Li2O(111) (Fm-3m) on a Bi2O2Se(101) (I4/mmm) substrate, lattice match 3 | r2SCAN+rVV10 with HSE06 band edges | VBO (Li2O − Bi2O2Se) -1.06 eV | CBO (Li2O − Bi2O2Se) 4.66 eV
I-42d ZnSiAs2(101) on F-43m LiZnP(110) | r2SCAN+rVV10 with HSE06 band edges | VBO (ZnSiAs2 − LiZnP) -0.0477 eV | CBO (ZnSiAs2 − LiZnP) -0.206 eV
NaF(100) (Fm-3m) on an OsAl2(001) (I4/mmm) substrate | r2SCAN+rVV10 with HSE06 band edges | VBO (NaF − OsAl2) -8.51 eV | CBO (NaF − OsAl2) -0.706 eV
Ar(100) (Fm-3m) on a C(100) (Fd-3m) substrate | r2SCAN+rVV10 with HSE06 band edges | VBO (Ar − C) -4.86 eV | CBO (Ar − C) 0.249 eV
SrF2(110) (Fm-3m) on a SiO2(01-11) (P3221) substrate | r2SCAN+rVV10 with HSE06 band edges | VBO (SrF2 − SiO2) 0.839 eV | CBO (SrF2 − SiO2) 2.05 eV
BiVO4(010) (C2/c) on a Gd3NbO7(010) (Cmcm) substrate | r2SCAN+rVV10 with HSE06 band edges (remark: 4f levels left out) | VBO (BiVO4 − Gd3NbO7) -0.736 eV | CBO (BiVO4 − Gd3NbO7) -1.86 eV
Ba3Nb2O8(0001) (R-3m) on a Pr2O3(0001) (P-3m1) substrate | r2SCAN+rVV10 with HSE06 band edges (remark: 4f levels left out) | VBO (Ba3Nb2O8 − Pr2O3) -0.755 eV | CBO (Ba3Nb2O8 − Pr2O3) 0.239 eV
Fe2O3(01-12) (R-3c) on a Si(110) (Fd-3m) substrate | r2SCAN+rVV10 with HSE06 band edges | VBO (Fe2O3 − Si) -1.94 eV | CBO (Fe2O3 − Si) 0.385 eV
Ta2O5(110) (C2/c) on a RbLaO2(0001) (R-3m) substrate | r2SCAN+rVV10 with HSE06 band edges | VBO (Ta2O5 − RbLaO2) -3.52 eV | CBO (Ta2O5 − RbLaO2) -3.57 eV
R-3c GaF3(0001) on R-3c RhF3(0001), fit 4 | r2SCAN+rVV10 with HSE06 band edges | VBO (GaF3 − RhF3) -3.11 eV | CBO (GaF3 − RhF3) 1.45 eV
KI(100) (Fm-3m) on a SrZn2P2(0001) (P-3m1) substrate | r2SCAN+rVV10 with HSE06 band edges | VBO (KI − SrZn2P2) -1.94 eV | CBO (KI − SrZn2P2) 1.32 eV
PbF2(110) (Fm-3m) on a CuInSe2(110) (I-42d) substrate | r2SCAN+rVV10 with HSE06 band edges | VBO (PbF2 − CuInSe2) -2.55 eV | CBO (PbF2 − CuInSe2) 2.14 eV